DFT-r2SCAN gives Sc$_{2}$CS (P6$_{3}$/mmc, hexagonal) an absorption of a small sphere in water (400 to 700 nm) of 12 μm²/μm³ and an absorption of a small sphere in water (700 to 1350 nm) of 2.3 μm²/μm³.
DFT-r2SCAN predicts that Sr$_{3}$Pt$_{2}$Ga$_{4}$ (C2/m, monoclinic) has an absorption of a small sphere in water (400 to 700 nm) of 22 μm²/μm³ and an absorption of a small sphere in water (700 to 1350 nm) of 6.3 μm²/μm³.
DFT-r2SCAN gives CaGa5 (Immm) an absorption of a small sphere in water (400 to 700 nm) of 8.1 μm²/μm³ and an absorption of a small sphere in water (700 to 1350 nm) of 2.5 μm²/μm³.
DFT-r2SCAN predicts that Ge (I4/mmm) has an absorption of a small sphere in water (400 to 700 nm) of 4.7 μm²/μm³ and an absorption of a small sphere in water (700 to 1350 nm) of 0.85 μm²/μm³.
DFT-r2SCAN predicts that La$_{2}$WC$_{2}$ (P4$_{2}$/mnm, tetragonal) has an absorption of a small sphere in water (400 to 700 nm) of 16 μm²/μm³ and an absorption of a small sphere in water (700 to 1350 nm) of 5.4 μm²/μm³.
DFT-r2SCAN predicts that TaNbNiPd (P4mm) has an absorption of a small sphere in water (400 to 700 nm) of 9.5 μm²/μm³ and an absorption of a small sphere in water (700 to 1350 nm) of 3.9 μm²/μm³.
DFT-r2SCAN gives Rh2HfMg (#225) an absorption of a small sphere in water (400 to 700 nm) of 21 μm²/μm³ and an absorption of a small sphere in water (700 to 1350 nm) of 4.4 μm²/μm³.
DFT-r2SCAN gives BaCuAl (Pnma, orthorhombic) an absorption of a small sphere in water (400 to 700 nm) of 24 μm²/μm³ and an absorption of a small sphere in water (700 to 1350 nm) of 5.9 μm²/μm³.
DFT-r2SCAN predicts that Sc$_{6}$IrSn$_{2}$ (P$\bar{6}$2m, hexagonal) has an absorption of a small sphere in water (400 to 700 nm) of 16 μm²/μm³ and an absorption of a small sphere in water (700 to 1350 nm) of 7.7 μm²/μm³.
DFT-r2SCAN predicts that Pd3Pt2Cu3 (Immm) has an absorption of a small sphere in water (400 to 700 nm) of 15 μm²/μm³ and an absorption of a small sphere in water (700 to 1350 nm) of 3.2 μm²/μm³.
DFT-r2SCAN predicts that Pd$_{8}$CuAl$_{2}$ (C2/m, monoclinic) has an absorption of a small sphere in water (400 to 700 nm) of 19 μm²/μm³ and an absorption of a small sphere in water (700 to 1350 nm) of 4.5 μm²/μm³.
DFT-r2SCAN gives Hf$_{4}$CNS$_{2}$ (P$\bar{3}$m1, trigonal) an absorption of a small sphere in water (400 to 700 nm) of 21 μm²/μm³ and an absorption of a small sphere in water (700 to 1350 nm) of 5.5 μm²/μm³.
DFT-r2SCAN gives Sr$_{2}$Cu$_{4}$Ge$_{3}$Si (P$\bar{4}$m2, tetragonal) an absorption of a small sphere in water (400 to 700 nm) of 28 μm²/μm³ and an absorption of a small sphere in water (700 to 1350 nm) of 5.3 μm²/μm³.
DFT-r2SCAN predicts that Sr$_{2}$NiPdIn$_{4}$ (Amm2, orthorhombic) has an absorption of a small sphere in water (400 to 700 nm) of 18 μm²/μm³ and an absorption of a small sphere in water (700 to 1350 nm) of 6.6 μm²/μm³.
DFT-r2SCAN predicts that Ac5TlAl5 (P-6m2) has an absorption of a small sphere in water (400 to 700 nm) of 12 μm²/μm³ and an absorption of a small sphere in water (700 to 1350 nm) of 3.9 μm²/μm³.
DFT-r2SCAN predicts that Ta$_{4}$Mo (I4/mmm, tetragonal) has an absorption of a small sphere in water (400 to 700 nm) of 14 μm²/μm³ and an absorption of a small sphere in water (700 to 1350 nm) of 5.9 μm²/μm³.
r2SCAN+rVV10 predicts that Th$_{3}$Bi$_{2}$N$_{2}$ (C2/m, monoclinic) has an absorption of a small sphere in water (400 to 700 nm) of 8.2 μm²/μm³ and an absorption of a small sphere in water (700 to 1350 nm) of 2.3 μm²/μm³.
DFT-r2SCAN predicts that LaPd$_{3}$Ga (Imma, orthorhombic) has an absorption of a small sphere in water (400 to 700 nm) of 18 μm²/μm³ and an absorption of a small sphere in water (700 to 1350 nm) of 5.6 μm²/μm³.
DFT-r2SCAN gives Hf$_{2}$VIr$_{3}$ (R$\bar{3}$m, rhombohedral) an absorption of a small sphere in water (400 to 700 nm) of 9.5 μm²/μm³ and an absorption of a small sphere in water (700 to 1350 nm) of 3.2 μm²/μm³.
DFT-r2SCAN predicts that SrRh$_{3}$Ga$_{2}$ (P6/mmm, hexagonal) has an absorption of a small sphere in water (400 to 700 nm) of 24 μm²/μm³ and an absorption of a small sphere in water (700 to 1350 nm) of 5.7 μm²/μm³.
DFT-r2SCAN predicts that CuZnP (R3m) has an absorption of a small sphere in water (400 to 700 nm) of 4.1 μm²/μm³ and an absorption of a small sphere in water (700 to 1350 nm) of 1.3 μm²/μm³.
DFT-r2SCAN predicts that Sr$_{2}$Rh$_{3}$ (Cmce, orthorhombic) has an absorption of a small sphere in water (400 to 700 nm) of 15 μm²/μm³ and an absorption of a small sphere in water (700 to 1350 nm) of 4.1 μm²/μm³.
DFT-r2SCAN predicts that AuAsO3 (C2/m) has an absorption of a small sphere in water (400 to 700 nm) of 0.85 μm²/μm³ and an absorption of a small sphere in water (700 to 1350 nm) of 0.87 μm²/μm³.
DFT-r2SCAN predicts that Rh$_{4}$PtGa (Cmmm, orthorhombic) has an absorption of a small sphere in water (400 to 700 nm) of 11 μm²/μm³ and an absorption of a small sphere in water (700 to 1350 nm) of 2.2 μm²/μm³.